Computed values

* bare (0001) face of ruthenium, reaction C2H5O* + H2O → EtOH + OH* at a full inhibitor layer of ethanol (bound by EtOH → C2H5O* + ½ H2; 5.7 per nm²), supercell area of 1.57 nm²: r2SCAN+rVV10 transition-state Bader charge of the reacting Ru atom 0.23 e, transition-state Bader charge of the reacting H atom 0.63 e